Calculated properties

Task: estimate the HSE06 result for an O vacancy with added S near the interface of amorphous HfO2 on amorphous InGaZn4O7 (0.2 Å into the amorphous HfO2 from interface 1) (remark: one site in one model; the passivant doesn't stay bonded at the defect; the defect moves or rebonds away from this site; includes a wider rearrangement of the stack; an unsure charge correction; its depth differs with its charge; this method missed its lab check).
Answer: Fermi level above the amorphous InGaZn₄O₇ VBM at which charge states +6 and +4 have equal formation energy 2.19 eV

Q: What does TASK give for C_O near the a-Al₂O₃/a-InGaZn₄O₇ interface (0.3 Å into the amorphous Al2O3 from interface 1) (remark: one site in one model; a metastable level in HSE06; the same calculation in HSE06 missed its lab check)?
A: The Fermi level above the amorphous InGaZn₄O₇ VBM at which charge states +1 and 0 have equal formation energy is 1.29 eV and the Fermi level above the amorphous InGaZn₄O₇ VBM at which charge states 0 and -1 have equal formation energy is 1.87 eV.